Simulation summary

compound & symmetry & functional & result \\
\hline
InAl2AsSb2 & #8 & PBE & E_f -0.21 eV/atom \\
GaB3N2P2 & Cm & revPBE+D3(BJ) & density of states N(E) averaged over approximately EF ± 0.2 eV 0.160 states/eV per atom \\